DFT results

[r2SCAN meta-GGA] Mo5TiV2 (I4/mmm): ⟨V_Bader⟩(Ti) = 9.7 Å^3, ⟨V_Bader⟩(V) = 11.1 Å^3, ⟨V_Bader⟩(Mo) = 17.5 Å^3